Crystal & Space group & Case & Theory & Theoretical energy gap [eV] & observed \\
\hline
orthorhombic Tl2ICl & Amm2 & - & DFT-HSE06 & 2.3 & - \\
orthorhombic AlInAsBi & Pmm2 & - & DFT-HSE06 & 0.0 & - \\
Al6PAs4Sb & P3m1 & - & DFT-HSE06 & 1.2 & - \\
orthorhombic Ni5Al & Cmmm & -3% uniaxial strain along [001] & MS-B86bl & 0.0 & - \\
orthorhombic Ga2Al2N3As & Cmm2 & on the lattice of Ga2Al2N3P & vdW-DF-cx & 0.0 & - \\
trigonal ZrMoSe3Te & P3m1 & -0.5% biaxial strain in the (0001) plane & OFR2 & 0.0 & - \\
orthorhombic PbSnS2 & Amm2 & - & SCAN+rVV10 & 0.7 & PbSnS2 (Pnma): optical gap 1.05 eV \\
trigonal Mg2ZnTe3 & P-3m1 & - & TM & 0.0 & - \\
CdO & Fm-3m & +2.4% biaxial strain in the (001) plane & WC & 0.0 & unstrained CdO (rock-salt, Fm-3m): band gap 0.8 eV (298 K, indirect) \\
AgCdGaSe3 & Cm & - & B3LYP & 1.1 & - \\
cubic Cu7Al & Fm-3m & on the lattice of Rh7Al & optB88-vdW & 0.0 & - \\
monoclinic RbLiZnS2 & C2/c & - & DFT-PBEsol & 2.7 & - \\
MgCdZn2Se4 & R3m & on the lattice of MgCdZn2S4 & DFT-HSE06 & 2.4 & - \\
15R-carborundum & R3m & - & revPBE0 & 3.6 & band gap 3.0 eV (15R, indirect) \\
orthorhombic RbCN & Pmmn & - & M06-HF & 12.7 & - \\
tetragonal beryllia & P42/mnm & - & evGW@r2SCAN & 11.1 & BeO (bromellite, P63mc): band gap 10.2 eV \\
In2AlGaP2Sb2 & Cm & -2.4% biaxial strain in the (010) plane & DFT-HSE06 & 1.3 & - \\
SnGe3O4 & I4mm & - & DFT-HSE06 & 1.2 & - \\
Ca8SnGeP2 & I4/mmm & - & MS-PBEl & 0.0 & - \\
Au5Al3 & Cmmm & - & DFT-HSE06 & 0.0 & - \\
tetragonal AgNi4Zn5 & P4/mmm & - & DFT-HSE06 & 0.0 & - \\
Ga2C & P63/mmc & - & DFT-r2SCAN & 0.0 & - \\
zinc-blende ZnS & - & +1% uniaxial strain along [110] & DFT-HSE06 & 3.4 & unstrained ZnS (β, F-43m): band gap 3.6 eV (0 K) \\
CsRbLiAlH6 & P3m1 & - & DFT-PBEsol & 2.5 & - \\
NiSbO2 & C2221 & +3% uniaxial strain along [100] & PBEsol+DMFT & 1.4 & - \\
orthorhombic La2B3C & Imm2 & - & DFT-r2SCAN & 0.0 & - \\
trigonal W3S2Se4 & P3m1 & - & DFT-HSE06 & 0.0 & - \\
orthorhombic Mn4TlAl & Cmmm & - & DFT-HSE06 & 0.0 & - \\
rhombohedral SiGe & R-3m & +0.75% biaxial strain in the (0001) plane & WC & 0.4 & Si0.5Ge0.5 (alloy, amorphous): optical gap 1.45 eV (film, hydrogenated a-Si,Ge:H, about 50 at.% Ge, glow discharge, Tauc plot) \\
tetragonal BaCdW2O8 & I-4m2 & - & DFT (LDA) & 2.8 & - \\
tetragonal Sr3Ga2Se6 & I4/mmm & - & DFT-HSE06 & 0.0 & - \\
trigonal CsKHfF6 & P312 & - & WC & 7.0 & - \\